Calculated properties

crystal  system  functional  remark  result
gas-phase formation of SnI$_{4}$ and HCl from SnClI$_{3}$ and HI by protonolysis  -  CCSD(T)//ωB97X-D3(BJ)  the same calculation in ωB97M-V missed its lab check on activation energies; its basis overbinds saddles with such heavy atoms, so the barrier is probably too low  298 K activation enthalpy for the singlet channel measured from the separated-reactant asymptote 80.8 kJ mol⁻¹
the gas-phase addition WOCl4 + H2S → W(OH)(SH)Cl4  -  ωB97M-V//ωB97X-D3(BJ)  not checked against measurements  298 K activation enthalpy for the singlet channel measured from the separated-reactant asymptote 115.5 kJ mol⁻¹
gas-phase ligand exchange B(CH3)3 + Si(CH3)3(N(CH3)2) → B(CH3)2(N(CH3)2) + Si(CH3)4  -  PBE0-D3(BJ)//ωB97X-D3(BJ)  not checked against measurements  298 K activation enthalpy for the singlet channel measured from the separated-reactant asymptote 135.5 kJ mol⁻¹
abstraction reaction ScBr$_{3}$ + GeH$_{3}$ → ScBr$_{2}$ + GeH$_{3}$Br in the gas phase  -  PW6B95-D3(BJ)//ωB97X-D3(BJ)  the same calculation in ωB97M-V missed its lab check on activation energies; the saddle lies below the separated products; a lower saddle may exist  activation enthalpy at 298 K relative to the separated reactants on the doublet surface -6.6 kJ mol⁻¹
oxidative addition RhH(PF$_{3}$)$_{3}$(g) + HCl(g) → RhH$_{2}$Cl(PF$_{3}$)$_{3}$(g)  -  PBE0-D3(BJ)//ωB97X-D3(BJ)  the same calculation in ωB97M-V missed its lab check on activation energies  298 K activation enthalpy for the singlet channel measured from the separated-reactant asymptote 10.5 kJ mol⁻¹
gas-phase protolysis Cu(acac)2 + (CH3)2NNH2 → Cu(CH3N(CH3)NH)(acac) + Hacac  Hacac: acetylacetone (enol), acac: acetylacetonate  ωB97M-V//ωB97X-D3(BJ)  this method missed its lab check on activation energies; the saddle lies below the separated products  activation enthalpy at 298 K relative to the separated reactants on the doublet surface 41.8 kJ mol⁻¹
gas-phase formation of SiH$_{4}$ and AlH$_{2}$I from SiH$_{3}$I and AlH$_{3}$ via ligand exchange  -  ωB97M-V//ωB97X-D3(BJ)  not checked against measurements  298 K activation enthalpy for the singlet channel measured from the separated-reactant asymptote 8.3 kJ mol⁻¹
gas-phase oxidative addition Cu(hfac) + H2O → CuH(hfac)(OH)  hfac: hexafluoroacetylacetonate  ωB97M-V//ωB97X-D3(BJ)  this method missed its lab check on activation energies; the saddle lies below the product  298 K activation enthalpy for the singlet channel measured from the separated-reactant asymptote 120.3 kJ mol⁻¹
gas-phase silylation Hf(N(CH3)2)3Cp + SiH4 → Hf(N(CH3)2)3(SiH3) + CpH  -  PBE0-D3(BJ)//ωB97X-D3(BJ)  not checked against measurements  298 K activation enthalpy for the singlet channel measured from the separated-reactant asymptote 217.2 kJ mol⁻¹
the gas-phase protolysis WOCl4 + CH3C(O)OH → WO(CH3C(O)O)Cl3 + HCl  -  PBE0-D3(BJ)//ωB97X-D3(BJ)  the same calculation in ωB97M-V missed its lab check on activation energies; the saddle lies below the separated products  298 K activation enthalpy for the singlet channel measured from the separated-reactant asymptote -11.8 kJ mol⁻¹
gas-phase formation of BH$_{2}$Cl and SiH$_{3}$Cl from BHCl$_{2}$ and SiH$_{4}$ via ligand exchange  -  PBE0-D3(BJ)//ωB97X-D3(BJ)  not checked against measurements  298 K activation enthalpy for the singlet channel measured from the separated-reactant asymptote 68.7 kJ mol⁻¹
protolytic ligand substitution of IrCl3(g) with HN(CH3)2(g) that produces Ir(N(CH3)2)Cl2(g) and releases HCl(g)  -  ωB97M-V//ωB97X-D3(BJ)  this method missed its lab check on activation energies; strong spin-orbit coupling is left out  298 K activation enthalpy for the singlet channel measured from the separated-reactant asymptote -13.8 kJ mol⁻¹
gas-phase protolysis Ni(CH2CHCH2)Cp + PH3 → Ni(CH2CHCH2)(PH2) + CpH  -  PW6B95-D3(BJ)//ωB97X-D3(BJ)  the same calculation in ωB97M-V missed its lab check on activation energies; the saddle lies below the separated products  298 K activation enthalpy for the singlet channel measured from the separated-reactant asymptote 95.7 kJ mol⁻¹
gas-phase formation of Ga(C$_{2}$H$_{5}$)F$_{2}$ and C$_{2}$H$_{6}$ from Ga(C$_{2}$H$_{5}$)$_{2}$F and HF by protonolysis  -  PBE0-D3(BJ)//ωB97X-D3(BJ)  the same calculation in ωB97M-V missed its lab check on activation energies  298 K activation enthalpy for the singlet channel measured from the separated-reactant asymptote 17.3 kJ mol⁻¹
gas-phase formation of GeH$_{2}$F$_{2}$ and H$_{2}$ from GeH$_{3}$F and HF by protonolysis  -  PW6B95-D3(BJ)//ωB97X-D3(BJ)  the same calculation in ωB97M-V missed its lab check on activation energies  298 K activation enthalpy for the singlet channel measured from the separated-reactant asymptote 122.0 kJ mol⁻¹
gas-phase formation of Al(CH$_{3}$)I$_{2}$ and CH$_{4}$ from Al(CH$_{3}$)$_{2}$I and HI by protonolysis  -  CCSD(T)//ωB97X-D3(BJ)  the same calculation in ωB97M-V missed its lab check on activation energies; its basis overbinds saddles with such heavy atoms, so the barrier is probably too low  298 K activation enthalpy for the singlet channel measured from the separated-reactant asymptote 14.8 kJ mol⁻¹